At the r²SCAN level, a Zn2GeAs3(010) slab (Cc) (Zn2As2 termination above ZnGeAs2) shows a WF of 4.73 eV.
According to r²SCAN, an Ir3Ge7(211) slab (Im-3m) (4 Ge termination above 2 Ge) has a WF of 4.89 eV.